First-principles data

At the r²SCAN level, a CuO2Br(11-20) slab in #166 (4.7 Å film) shows an average DOS within approximately ±0.2 eV of the Fermi level of 0.583 states/eV per atom, a spin polarisation near the Fermi level of -3.83 % and a maximum local spin moment of 0.599 μ_B.

At the LDA level, a RuNiSi(001) slab in #62 (10.4 Å film) shows an average DOS within approximately ±0.2 eV of the Fermi level of 0.977 states/eV per atom.

According to r²SCAN, Mo3Co3Al2 in #155 has an average DOS within approximately ±0.2 eV of the Fermi level of 0.846 states/eV per atom.

At the r2SCAN+SOC level, the (010) surface of Ag2AsSe3 in Imm2 (12.0 Å film) shows an average DOS within approximately ±0.2 eV of the Fermi level of 0.390 states/eV per atom.

At the GGA-PBEsol level, a Sc4Ir2Pt(10-11) slab in #166 (11.5 Å film) shows an average DOS within approximately ±0.2 eV of the Fermi level of 0.733 states/eV per atom.

According to r2SCAN+rVV10, a NiCu2Al3(110) slab in #123 (10.4 Å film) (remark: doubtful) has an average DOS within approximately ±0.2 eV of the Fermi level of 0.268 states/eV per atom.

At the HISS+SOC level, HfAuAg in #129 shows an average DOS within approximately ±0.2 eV of the Fermi level of 0.408 states/eV per atom.

At the r²SCAN level, a Ta8Ni(110) slab in #139 (13.5 Å film) shows an average DOS within approximately ±0.2 eV of the Fermi level of 1.069 states/eV per atom.

At the SOGGA level, the (11-20) surface of Zr2Pd3NiAl2 in P3m1 (4.2 Å film) shows an average DOS within approximately ±0.2 eV of the Fermi level of 0.834 states/eV per atom.

At the GGA-PBEsol level, Ba4CaZn in #123 shows an average DOS within approximately ±0.2 eV of the Fermi level of 1.501 states/eV per atom.

According to LDA, the (110) surface of WIr2In in P4/mmm (12.1 Å film) has an average DOS within approximately ±0.2 eV of the Fermi level of 0.577 states/eV per atom.

At the r2SCAN+D3(BJ)-ATM level, CaZn4Al2 in #139 shows an average DOS within approximately ±0.2 eV of the Fermi level of 0.380 states/eV per atom.